Computed values

| Formula | Space group | Functional | ΔE_mix vs. I-4m2 HfSiO4 and I-4m2 GeSiO4 [meV per atom] |
|---|---|---|---|
| HfGeSi2O8 | C222 | r2SCAN meta-GGA | 38.60 |